We ran PBEsol on HSE06 geometries on interstitial Fe next to interstitial H in diamond cubic Si [Fd-3m] (charge +1, spin 1, about Cs symmetry, nucleus: Si with 1 H at 1.72 Å, 1 Fe at 2.30 Å and 4 Si at 2.35 to 2.55 Å, 2.3 Å from the atom with the most spin) and found that its integrated spin magnetization in the atom's Voronoi volume is 0.018 electrons. We ran hybrid DFT (HSE06) on the B_C-B_C complex in 4H-silicon carbide (4H polytype, charge -1, spin 1/2, on the quasi-cubic site of C and the quasi-cubic site of C, about Cs symmetry, nucleus: Si with 3 C at 1.88 to 1.91 Å and 1 B at 1.96 Å, 1.96 Å from the atom with the most spin, mean of 2 alike) and found that its integrated spin magnetization in the atom's Voronoi volume is 0.063 electrons, its integrated s spin density inside the atomic PAW sphere is 0.007 electrons, its PAW-sphere p spin population of the atom is 0.032 electrons and its N_d↑ − N_d↓ in the atom's PAW sphere is 0.008 electrons. When the point defect Ta_Hf in monoclinic hafnium oxide [#14] (charge -1, spin 1, about C1 symmetry, nucleus: Hf with 7 O at 2.06 to 2.24 Å, 4.04 Å from the atom with the most spin) is calculated with PBEsol on HSE06 geometries, the integrated spin magnetization in the atom's Voronoi volume is 0.013 electrons.